Formula & Space group & Case & Theory & Remark & Result \\
\hline
α-AlF$_3$ & R$\bar{3}$c & Mo substitutional on Al & DD-RSH-CAM & - & d$_{NN}$(Mo–F) at q = -2 1.99 Å; Δr(Mo) from the lattice site, q = -2 0.78 Å \\
amorphous oxide with a metal composition of In:Ga:Zn = 1:2:1 & - & In atom (bonded to 5 O; 3.96 Å from the defect) at interstitial H (charge +1; as a hydroxyl; nearest metals Ga at 2.5 Å, Ga at 2.5 Å, Zn at 2.9 Å, In at 3.0 Å and In at 4.0 Å) & DFT (r2SCAN) & such values missed their lab check, which had only other elements; a learned potential made the glass; includes a lasting rearrangement of the glass; the sign means little, as η is near 1 & nuclear quadrupole interaction constant C_Q(¹¹⁵In) -148 MHz; quadrupolar asymmetry 0.99 \\
metathesis reaction VOCl$_3$ + SiH$_2$Cl$_2$ → VH(O)Cl$_2$ + SiHCl$_3$ in the gas phase & - & - & transition-state theory with Eckart tunneling on CCSD(T)//ωB97X-D3(BJ) & not checked against measurements; its basis overbinds saddles with such heavy atoms, so the barrier is probably too low & common logarithm of the high-pressure limiting rate coefficient in cm³ molecule⁻¹ s⁻¹ at 100 °C -29.3; common logarithm of the high-pressure limiting rate coefficient in cm³ molecule⁻¹ s⁻¹ at 200 °C -26.3; common logarithm of the high-pressure limiting rate coefficient in cm³ molecule⁻¹ s⁻¹ at 300 °C -24.4; common logarithm of the high-pressure limiting rate coefficient in cm³ molecule⁻¹ s⁻¹ at 400 °C -23.0 \\
Al$_7$GaN$_8$ & Cm & Mg substitutional on Ga, ordered phase of the alloy & DD-RSH-CAM & a further charge may be stable; this method missed its lab check & highest stable charge state 1 e \\
shorted thin-film capacitor of wurtzite-structured ZnO(0001) with Hf-terminated HfN(111) as top and bottom electrodes & - & 8 cation planes across the film, misfit taken up by straining the rock-salt HfN, single-domain configuration & r²SCAN+rVV10 & not checked against measurements; an interface reacted; a band edge is near the Fermi level in r2SCAN+rVV10, so carriers may spill into the film & P$_⊥$(mid-film)/P$_⊥$(bulk) 100 % \\
hexagonal La2O3 & P-3m1 & Al on La's site next to Sr on La's site, charge 0, spin 1/2, about C1 symmetry, nucleus: Sr with 6 O at 2.39 to 2.81 Å, part of the defect, 5.46 Å from the atom with the most spin & hybrid DFT (HSE06) & a lower, rearranged state exists; the isotropic part lacks core polarization & principal HFCC A(⁸⁷Sr), smallest in magnitude 0.12 MHz; ⁸⁷Sr hyperfine principal value A$_2$ (ordered by magnitude) 0.28 MHz; ⁸⁷Sr principal hyperfine coupling constant of largest magnitude 0.29 MHz \\
amorphous Ga-Zn-O with Ga:Zn = 1:2 & - & O atom (bonded to 1 Ga and 3 Zn; 2.67 Å from the defect) at an O vacancy holding one H (charge -1; as H on metal; the missing O was bonded to 4 Zn; nearest metals Zn at 1.8 Å, Zn at 1.8 Å, Zn at 2.0 Å, Zn at 2.2 Å and Ga at 3.1 Å) & HSE06 on r²SCAN geometries & such values missed their lab check; a learned potential made the glass; it may ionize in a larger cell; metals trap two of the electrons, and in HSE06 such forms are almost never as stable as charge +1 & nuclear quadrupole coupling constant C_Q of ¹⁷O -4.39 MHz \\
interstitial O near the a-HfO$_2$/a-Al$_2$O$_3$ interface & - & a-HfO$_2$ side, 5.8 Å from interface 1, nearest neighbors 3 Hf and 1 O (q = +2), 4 Hf (q = -2) & DFT (r2SCAN) & one site in one model; shallow levels aren't counted; includes a wider rearrangement of the stack; the defect moves or rebonds away from this site; its depth differs with its charge & lowest-formation-energy charge state with the Fermi level at the valence band edge of amorphous HfO$_2$ 2 e; stable charge state with the Fermi level at the conduction band minimum of a-HfO$_2$ -2 e \\